Calculated properties

Formula; Symmetry; Functional; Width of the clear window above the lowest plasmon [eV]; Width of the hyperbolic range of photon energy [eV]; Chroma C*; Lightness L*; Redness a*; Yellowness b*
cubic LiZr3N4; #221; r2SCAN meta-GGA; 0.60; 0.00; 18; 47; -10; -16
tetragonal Cu2In9N8; #119; r2SCAN meta-GGA; 0.08; 0.14; 5; 60; 1; 5
tetragonal Na4Li2GeSbS2; #139; r2SCAN meta-GGA; 0.08; 2.57; 11; 79; -2; 11
trigonal ScAl20N19; #156; r2SCAN meta-GGA; 0.00; 0.75; 3; 42; -2; 2
tetragonal Cu2SCl; #122; r2SCAN meta-GGA; 0.18; 0.00; 43; 43; -30; 31
triclinic Be12SiB6; #1; r2SCAN meta-GGA; 0.00; 0.00; 55; 56; 52; 16
orthorhombic Sr2LaO3; #71; r2SCAN+rVV10; 2.89; 0.00; 53; 42; 44; 30
trigonal Ge5Te6Cl8; #147; r2SCAN+rVV10; 0.00; 0.85; 7; 59; -7; 0.0